First-principles data

| crystal | symmetry | method | maximum spin polarization of the current over all directions [%] | max. AM spin splitting [eV] | average altermagnetic spin splitting [eV] | energy by which the lowest altermagnetic ordering is favored over its best non-AM competitor [meV per magnetic atom] |
|---|---|---|---|---|---|---|
| RhCaO3 | Cmcm, No. 63 | r2SCAN | 0.0 | 0.00 | 0.000 | -49.1 |
| WCl4 | C2, No. 5 | r2SCAN+U+rVV10 | 0.0 | 0.00 | 0.000 | -21.1 |
| Mn4TaAs4F | I-4, No. 82 | r2SCAN+rVV10 | 0.0 | 0.00 | 0.000 | -8.8 |
| CuNa2SiO4 | P4_2/m, No. 84 | r2SCAN | 0.0 | 0.00 | 0.000 | -4.8 |